transition-state theory on r²SCAN+rVV10 (no better than guessing on published processes) predicts that the initial uptake of tetrakis(dimethylamido)titanium after the inhibitor acetic acid (100 Pa; a layer with a one-molecule gap in each cell wherever it stays) on bare Ru(0001) versus amorphous Si3N4 with 4.3 NH2 and 4.3 NH per nm² (precursor at 10 Pa) (remark: this method missed its lab check on sticking probabilities; first steps on ideal surfaces, not a film's selectivity; one patch of a glass that a learned potential made; the slab has a lower form; this approach missed its lab check on selectivity; uptake on Ru(0001) is rough; uptake on Si3N4 is rough) has a log10 of the Ru(0001)/Si$_3$N$_4$ uptake rate ratio at 150 °C of -7.6, a log10 of the Ru(0001)/Si$_3$N$_4$ uptake rate ratio at 250 °C of -6.7 and a log10 of the Ru(0001)/Si$_3$N$_4$ uptake rate ratio at 350 °C of -6.1.